{"formula": "melt-quenched amorphous InGaZnO₄ (quench rate 3 K/ps)", "case": "Zn atom (bonded to 5 O at 1.93 to 2.25 Å), quenched sample no. 5, free of defects", "xc": "r²SCAN with semicore states", "remark": "such values missed their lab check; a learned potential made the glass", "⁶⁷Zn quadrupolar coupling constant C_Q [MHz]": -5.9}